hexagonal strontium oxide SrO [#194] by r2SCAN → heat of formation -2.88 eV per atom; vs experiment: SrO (Fm-3m): formation enthalpy -140.5 kcal/mol, or -3.046 eV/atom (298 K)
trigonal rubidium cobalt technetium oxide RbCoTc2O8 [#147] by HSE06 → theoretical band-gap energy 0.14 eV